DFT results

| formula | system | functional | result |
|---|---|---|---|
| CsCl-type NiAl bicrystal with S-for-Ni substitution at its Σ5 (310)[001] symmetric tilt boundary | 3.86 solute atoms/nm² | r2SCAN meta-GGA | shortest S-Ni distance 2.27 Å; shortest S-Al distance 2.35 Å; expansion normal to the boundary, relative to the clean one 0.22 Å |
| S replacing Ni at a (011) twin boundary in NiSi (MnP-type) | 1.51 solute atoms/nm² | r2SCAN meta-GGA | shortest S-Ni distance 2.18 Å; shortest S-Si distance 2.20 Å; Bader charge of the S solute -1.54 e; expansion normal to the boundary, relative to the clean one 0.14 Å |